Task: estimate the HSE06 on r2SCAN geometries result for a Zn atom (bonded to 5 O; to 6 O without the defect; 2.28 Å from the defect) at interstitial H (charge -1; as a hydroxyl; nearest metals Zn at 2.2 Å, Zn at 2.3 Å, In at 2.5 Å, In at 2.6 Å and In at 2.7 Å) in melt-quenched amorphous InGaZnO4 (quench rate 270 K/ps) (remark: such values missed their lab check; a learned potential made the glass; metals trap two of the electrons, and in HSE06 such forms are almost never as stable as charge +1; includes a lasting rearrangement of the glass).
Answer: quadrupole coupling C_Q of ⁶⁷Zn -18.4 MHz